With PBEsol on HSE06 geometries, we obtain for the lithium-boron pair (Li_Mg–B_Mg) in rock-salt magnesia (charge +1, spin 1/2, about Cs symmetry, nucleus: O with 6 Mg at 2.09 to 2.13 Å, 2.94 Å from the atom with the most spin, mean of 2 alike) (remark: HSE06, which gave the structure, may spread the hole too far) an isotropic hyperfine interaction with the oxygen-17 nucleus of -1.36 MHz, a ¹⁷O anisotropic HFCC A_aniso (A∥ = A_iso + 2A_aniso) of -6.53 MHz, a nuclear quadrupole coupling constant of ¹⁷O of -0.70 MHz and a Voronoi spin population of the atom of 0.040 electrons.